DFT results

A surface Ru atom (bonded to 2 H and 9 Ru; level with the adsorbate-free surface's top heavy atom; one of 3 alike) beside reacted Hf(NEt2)4 (turned into C16H41HfN4 (with H from the slab, with no bond to the surface)) on H/Ru(0001) (1 ML, fcc hollow) (coverage 0.63 per nm²) was studied in RPBE ΔSCF on r2SCAN+rVV10 geometries (remark: its lab check passed, but had no case like this; other products may be lower), where its binding energy of the Ru 3d5/2 photoemission line (zero at the Fermi level, calibrated using one measured line) equals 279.73 eV and its Ru 3d5/2 core-level shift with respect to the substrate line equals -0.27 eV.